When Al on Ge's site next to N on Ge's site in diamond-cubic Ge (Fd-3m) (at the measured lattice, charge -1, spin 1/2, about Cs symmetry, nucleus: Ge with 4 Ge at 2.45 Å, 6.22 Å from the atom with the most spin) is calculated with r2SCAN on HSE06 geometries (remark: this charge is never the stable one; the isotropic part lacks core polarization), the a_iso(⁷³Ge) is -11.2 MHz and the anisotropic ⁷³Ge hyperfine coupling constant b (A∥ = a + 2b) is -0.95 MHz.

When a F dopant on an O site neighboring an Y dopant on a Ge site in α-quartz germania (P3₁21) (charge +1, spin 1/2, about C1 symmetry, nucleus: Ge with 4 O at 1.73 to 1.80 Å, 1.8 Å from the atom with the most spin) is calculated with PBEsol on HSE06 geometries (remark: the isotropic part lacks core polarization), the a_iso(⁷³Ge) is 20.7 MHz and the anisotropic ⁷³Ge hyperfine coupling constant b (A∥ = a + 2b) is 0.32 MHz.